Computed values

Crystal & System & Functional & Remark & Passivation reaction energy (negative if exothermic) exchanging atoms with orthorhombic S8 and N2 molecules (Fermi level at mid-gap of Si) [eV] \\
\hline
N dangling bond (backed by three Si) with S in place of the N near the interface of Si3N4 on Si(111) & 5.1 Å into the amorphous Si3N4 from interface 1 & HISS & one site in one model; not checked against measurements & 0.91 \\